DFT results

According to HSE06, a Li<sub>i</sub><sup>0</sup> center in Al2 As2 In3 N3 in #8 (30-atom supercell, referenced to the pure elements) (remark: doubtful: it includes the strain energy of another functional's geometry) has a formation enthalpy of 0.09 eV. According to r2SCAN, Mg3 Rh4 Ti1(11-20) surface in #166 (6.5 Å thick layer) has a calculated band-gap energy of 0.00 eV. According to r²SCAN+D3(BJ)+SOC, a La<sub>Ca</sub> center in Ba1 Ca1 Mg1 in #12 (1 in every 12 substituted) has a mean density of states in a window of roughly ±0.4 eV centred on E<sub>F</sub> of 1.199 states/eV per atom. According to PBEsol+DMFT, Cu1 In1 Ni2(100) surface in #139 (3.8 Å thick layer) has a calculated band-gap energy of 0.00 eV. According to r²SCAN+D3(BJ)+SOC, V2Te3 in C2/m has a mean density of states in a window of roughly ±0.2 eV centred on E<sub>F</sub> of 0.551 states/eV per atom. At the LDA level, a Ta<sub>Sc</sub> center in Ni1 Sc1 Zn4 in #51 (1 in every 4 substituted) (remark: doubtful: it includes the strain energy of another functional's geometry) shows a substitution energy E<sub>sub</sub> of 1.62 eV. At the r²SCAN+D3(BJ)-ATM level, Cl substituting for Te (next to 3 Na, 1 Sr and 2 Th) in Na2SrThTe4 in P2/m (1 in 16) shows a calculated widest gap in the density of states around E<sub>F</sub> of 1.318 eV and a calculated energy gap between occupied and unoccupied states of 0.202 eV. At the HSE06 level, an Al<sub>Cr</sub> center in rock-salt chromium mononitride (dopant: Al, 12.5%) (remark: not the ground state) shows a mean density of states in a window of roughly ±0.4 eV centred on E<sub>F</sub> of 0.017 states/eV per atom, a total spin moment m<sub>s</sub> of the cell of 21 μB and a maximum spin magnetic moment on a single atom of 2.702 μB. At the vdW-DF3-opt1 level, Ag2 La5 Zn1 in #140 shows a mean density of states in a window of roughly ±0.4 eV centred on E<sub>F</sub> of 1.198 states/eV per atom. At the r²SCAN+rVV10 level, Nb1 W1(010) surface in #65 (11.3 Å thick layer) shows an E<sub>surf</sub> of 3.08 J/m². According to HSE06, a Te<sub>Ca</sub><sup>0</sup> center in Ca1 Te3 Y2 in #164 (24 atoms/cell) has a mean density of states in a window of roughly ±0.4 eV centred on E<sub>F</sub> of 0.295 states/eV per atom. At the PET-OMat-S (machine-learned potential) level, a neutral Mg vacancy (4-fold site) in Mg2SiGeO6 in P1 (30-atom cell, from the pure elements) shows a formation enthalpy of 5.88 eV.